Calculated properties

According to an optimally tuned hybrid (PBE-based), Tl3AsO4 [P63] has a tuned short-range exact-exchange mixing parameter of 23.4 % and a position variance ⟨r²⟩ − ⟨r⟩² of the tuning Wannier function of 5.82 Å². At the an optimally tuned hybrid (PBE-based) level, HfAgRbTe3 [P21/m] shows a tuned short-range exact-exchange mixing parameter of 29.5 % and a position variance ⟨r²⟩ − ⟨r⟩² of the tuning Wannier function of 3.46 Å². According to an optimally tuned hybrid (PBE-based), ZrSeS2 [P21/m] has a tuned short-range exact-exchange mixing parameter of 26.8 % and a position variance ⟨r²⟩ − ⟨r⟩² of the tuning Wannier function of 2.78 Å². According to an optimally tuned hybrid (PBE-based), Al31Ge16SbS16 [P2] has a tuned short-range exact-exchange mixing parameter of 29.6 % and a position variance ⟨r²⟩ − ⟨r⟩² of the tuning Wannier function of 3.87 Å². At the an optimally tuned hybrid (PBE-based) level, SnKAs [P63mc] shows a tuned short-range exact-exchange mixing parameter of 27.0 % and a position variance ⟨r²⟩ − ⟨r⟩² of the tuning Wannier function of 5.66 Å². At the an optimally tuned hybrid (PBE-based) level, Ba3Te2O9 [P63/mmc] shows a tuned short-range exact-exchange mixing parameter of 26.0 % and a position variance ⟨r²⟩ − ⟨r⟩² of the tuning Wannier function of 1.89 Å². At the an optimally tuned hybrid (PBE-based) level, Rb2Te3 [Pnma] shows a tuned short-range exact-exchange mixing parameter of 36.0 % and a position variance ⟨r²⟩ − ⟨r⟩² of the tuning Wannier function of 2.97 Å². According to an optimally tuned hybrid (PBE-based), BaY2S4 [Pnma] has a tuned short-range exact-exchange mixing parameter of 33.3 % and a position variance ⟨r²⟩ − ⟨r⟩² of the tuning Wannier function of 2.50 Å². According to an optimally tuned hybrid (PBE-based), HfSr4O6 [R-3c] has a tuned short-range exact-exchange mixing parameter of 26.5 % and a position variance ⟨r²⟩ − ⟨r⟩² of the tuning Wannier function of 1.34 Å². According to an optimally tuned hybrid (PBE-based), GaInCu2Te4 [I-4] has a tuned short-range exact-exchange mixing parameter of 28.1 % and a position variance ⟨r²⟩ − ⟨r⟩² of the tuning Wannier function of 8.93 Å². According to an optimally tuned hybrid (PBE-based), wurtsalt ZnZrN2 [P3m1] has a tuned short-range exact-exchange mixing parameter of 16.6 % and a position variance ⟨r²⟩ − ⟨r⟩² of the tuning Wannier function of 1.80 Å². At the an optimally tuned hybrid (PBE-based) level, ordered InSe0.5S0.5 [P3m1] shows a tuned short-range exact-exchange mixing parameter of 34.5 % and a position variance ⟨r²⟩ − ⟨r⟩² of the tuning Wannier function of 5.09 Å². According to an optimally tuned hybrid (PBE-based), RuO4 [P-43n] has a tuned short-range exact-exchange mixing parameter of 20.9 % and a position variance ⟨r²⟩ − ⟨r⟩² of the tuning Wannier function of 2.59 Å². At the an optimally tuned hybrid (PBE-based) level, double perovskite BiLaSr2O6 shows a tuned short-range exact-exchange mixing parameter of 21.9 % and a position variance ⟨r²⟩ − ⟨r⟩² of the tuning Wannier function of 1.23 Å². At the an optimally tuned hybrid (PBE-based) level, Ag2Ba2Te3 [C2/m] shows a tuned short-range exact-exchange mixing parameter of 37.3 % and a position variance ⟨r²⟩ − ⟨r⟩² of the tuning Wannier function of 3.54 Å². According to an optimally tuned hybrid (PBE-based), BeGeN2 [Pna21] has a tuned short-range exact-exchange mixing parameter of 25.2 % and a position variance ⟨r²⟩ − ⟨r⟩² of the tuning Wannier function of 1.34 Å². At the an optimally tuned hybrid (PBE-based) level, Mg2BaSb2 [P-3m1] shows a tuned short-range exact-exchange mixing parameter of 31.3 % and a position variance ⟨r²⟩ − ⟨r⟩² of the tuning Wannier function of 4.25 Å². According to an optimally tuned hybrid (PBE-based), NbAgCs2S4 [Fddd] has a tuned short-range exact-exchange mixing parameter of 26.5 % and a position variance ⟨r²⟩ − ⟨r⟩² of the tuning Wannier function of 2.51 Å². According to an optimally tuned hybrid (PBE-based), Sn2Zn2As3P [C2] has a tuned short-range exact-exchange mixing parameter of 24.1 % and a position variance ⟨r²⟩ − ⟨r⟩² of the tuning Wannier function of 3.91 Å². According to an optimally tuned hybrid (PBE-based), BeAg2SiSe4 [I-4] has a tuned short-range exact-exchange mixing parameter of 33.3 % and a position variance ⟨r²⟩ − ⟨r⟩² of the tuning Wannier function of 2.36 Å². According to an optimally tuned hybrid (PBE-based), BaAg2GeS4 [I-42m] has a tuned short-range exact-exchange mixing parameter of 28.2 % and a position variance ⟨r²⟩ − ⟨r⟩² of the tuning Wannier function of 2.45 Å². According to an optimally tuned hybrid (PBE-based), stibnite (Sb2S3) has a tuned short-range exact-exchange mixing parameter of 20.7 % and a position variance ⟨r²⟩ − ⟨r⟩² of the tuning Wannier function of 2.83 Å². According to an optimally tuned hybrid (PBE-based), PbKIO6 [P312] has a tuned short-range exact-exchange mixing parameter of 23.8 % and a position variance ⟨r²⟩ − ⟨r⟩² of the tuning Wannier function of 2.73 Å². According to an optimally tuned hybrid (PBE-based), Cu2Ga2TeS3 [C2] has a tuned short-range exact-exchange mixing parameter of 26.5 % and a position variance ⟨r²⟩ − ⟨r⟩² of the tuning Wannier function of 0.83 Å². At the an optimally tuned hybrid (PBE-based) level, Y2Te4O11 [C2/c] shows a tuned short-range exact-exchange mixing parameter of 23.4 % and a position variance ⟨r²⟩ − ⟨r⟩² of the tuning Wannier function of 0.97 Å². At the an optimally tuned hybrid (PBE-based) level, wurtzite-stannite MgCu2SiSe4 shows a tuned short-range exact-exchange mixing parameter of 26.8 % and a position variance ⟨r²⟩ − ⟨r⟩² of the tuning Wannier function of 3.78 Å². At the an optimally tuned hybrid (PBE-based) level, AgGaTe2 [I-42d] shows a tuned short-range exact-exchange mixing parameter of 30.3 % and a position variance ⟨r²⟩ − ⟨r⟩² of the tuning Wannier function of 3.30 Å². According to an optimally tuned hybrid (PBE-based), HfSe2 [R-3m] has a tuned short-range exact-exchange mixing parameter of 31.2 % and a position variance ⟨r²⟩ − ⟨r⟩² of the tuning Wannier function of 2.62 Å². According to an optimally tuned hybrid (PBE-based), AlGaZnSe4 [I-4] has a tuned short-range exact-exchange mixing parameter of 34.6 % and a position variance ⟨r²⟩ − ⟨r⟩² of the tuning Wannier function of 2.55 Å². At the an optimally tuned hybrid (PBE-based) level, SnMgAg2Te4 [I-4] shows a tuned short-range exact-exchange mixing parameter of 32.3 % and a position variance ⟨r²⟩ − ⟨r⟩² of the tuning Wannier function of 3.14 Å². At the an optimally tuned hybrid (PBE-based) level, In2Sr3P4 [Pnnm] shows a tuned short-range exact-exchange mixing parameter of 23.6 % and a position variance ⟨r²⟩ − ⟨r⟩² of the tuning Wannier function of 3.21 Å². At the an optimally tuned hybrid (PBE-based) level, triclinic CaGe2O5 shows a tuned short-range exact-exchange mixing parameter of 27.7 % and a position variance ⟨r²⟩ − ⟨r⟩² of the tuning Wannier function of 0.88 Å².